compound & symmetry & functional & intraband plasma frequency [eV] & root-mean-square Fermi velocity [×10⁵ m/s] & ρ·λ [×10⁻¹⁶ Ω m²] & ωp,min [eV] & highest plasma frequency ωp in any direction [eV] & resistivity–mean free path product along the best axis [×10⁻¹⁶ Ω m²] \\
\hline
hexagonal AlGaV₄N₂ & P-6m2 & r²SCAN & 2.64 & 2.36 & 18.1 & 1.30 & 3.10 & 13.7 \\
tetragonal YB & P4/mmm & r²SCAN & 2.21 & 3.22 & 34.6 & 1.68 & 3.01 & 20.4 \\